At the DFT (r2SCAN) level, NbO8Ti3 (space group Pmm2) shows a ΔE_f of -3.1 eV/atom.